First-principles data

HSE06 hybrid DFT predicts that an O vacancy near the interface of orthorhombic HfO2(100) on amorphous Al2O3 (0.1 Å into the amorphous Al2O3 from interface 2, at a site bonded to 2 Al + 2 Hf, Fermi level at the VBM of orthorhombic HfO2, against O2 molecules) (remark: one site in one model; not checked against measurements) has a formation energy (charge +1) of 1.70 eV, a formation energy (charge 0) of 5.78 eV, a formation energy (charge -1) of 11.15 eV and a formation energy (charge -2) of 16.62 eV.
RPBE//rev-vdW-DF2 gives CHCCCHCCO adsorbed on Ir(100) (remark: the same calculation in rev-vdW-DF2 missed its lab check) a formation energy (against CH4(g), H2O(g) and H2(g)) of 8.51 eV.
HSE06 hybrid DFT gives O_i near the interfaces of ZrO$_{2}$ with a SiO$_{2}$ interlayer on Si(001) (6.5 Å into the Si from interface 1, the upper (001) face of Si against SiO2, bonded to 2 Si at charge 0, Fermi level at the VBM of Si, against O2 molecules) (remark: one site in one model; not converged with the cell's size; not checked against measurements) a formation energy (charge 0) of -2.77 eV.
HSE06 hybrid DFT gives interstitial H near the interface of amorphous Al2O3 on ZnO(11-20) (1.9 Å into the amorphous Al2O3 from interface 1, bonded to 1 O at charge +1, bonded to 1 Al at charge -1, Fermi level at the VBM of ZnO, against H2 molecules) (remark: one site in one model; not checked against measurements) a formation energy (charge +1) of -3.02 eV, a formation energy (charge 0) of 2.43 eV and a formation energy (charge -1) of 4.14 eV.
HISS gives an O vacancy near an interface of the Hf$_{0.5}$Zr$_{0.5}$O$_{2}$/SiO$_{2}$/Si(001) stack (4.6 Å into the amorphous Hf0.5Zr0.5O2 from interface 2, the first interface of SiO2 with Hf0.5Zr0.5O2, at a site bonded to 2 Hf + 1 Zr, Fermi level at the VBM of Si, against O2 molecules) (remark: one site in one model; not converged with the cell's size; not checked against measurements) a formation energy (charge +1) of 4.84 eV.
rev-vdW-DF2 predicts that Rh(CH$_{2}$CHCH$_{2}$)(CH$_{2}$CHCH) on Rh(100) (remark: this method missed its lab check) has a formation energy (against Rh(s), CH4(g) and H2(g)) of 4.31 eV.
HSE06 (relaxed in HSE06) predicts that O at an interstitial site in amorphous In-Zn oxide (In:Zn = 5:1 at. ratio) (at a site where it rests at charge 0 as a peroxide ion, with O bonded to Zn at 1.98 Å, Zn at 2.05 Å, In at 2.22 Å, and O bonded to Zn at 2.01 Å, In at 2.42 Å, In at 2.44 Å, Fermi level at the conduction band minimum, against ½O2) (remark: a learned potential made the glass; not checked against measurements, and a related check on crystals missed; one site in one model; includes a lasting rearrangement of the glass) has a formation energy (charge -2) of -0.35 eV.
optB88-vdW//rev-vdW-DF2 gives CHCHCHCC adsorbed on Al-terminated Ni2Al3(10-11) (remark: the same calculation in rev-vdW-DF2 missed its lab check) a formation energy (against CH4(g) and H2(g)) of 5.24 eV.